DFT results

## hydroxylated α-cristobalite SiO2(101) (single silanols, 4.9 OH/nm²), band of the O-H stretch of weakly hydrogen-bonded OH bonded to Si (the lower in wavenumber of 2 such; one mode per cell) at the reacting site before the step O-SiMe3* + AlMe3 → O-AlMe2* + SiMe4 (earlier: SiMe3(NMe2) binds at O-H and loses NMe2 as HNMe2), supercell cross-section 1.6 nm²
rev-vdW-DF2 results
remark: such values missed their lab check in r2SCAN+rVV10
wave number (harmonic): 3542 1/cm

## 4H-SiC, defect pair of P replacing Si and Sc replacing Si, 4H polytype, charge +1, spin 1/2, on the quasi-cubic site of Si and the quasi-cubic site of Si, about C1 symmetry, nucleus: C with 3 Si at 1.86 to 1.88 Å and 1 Sc at 2.15 Å, with the most spin
r2SCAN on HSE06 geometries results
remark: in a test radical the isotropic part was over 25% off the all-electron value
A_iso(¹³C): 82.0 MHz
b(¹³C) (where A∥ = a + 2b): 47.5 MHz

## clean (100) surface of copper, band of the antisymmetric N-C stretch of CH3 bonded to N (mixed with the rock of CH3 bonded to N; one mode per cell) at the reacting site after the step SiMe3(NMe2) → SiMe3* + NMe2*, supercell cross-section 1.0 nm²
rev-vdW-DF2 results
remark: such values missed their lab check in r2SCAN+rVV10; the product may have lower forms
wave number (harmonic): 1108 1/cm

## NbC (Fm-3m), (111) cleavage, interlayer spacing 1.29 Å at the cut, C termination on one face and Nb on the other
r2SCAN+rVV10 on r2SCAN geometries results
remark: not checked against measurements; r2SCAN probably overstates the clean faces' magnetism; may depend on the slab's thickness
relaxed work of separation W_sep in the 1×1 surface cell (both surfaces combined): 9.08 J/m2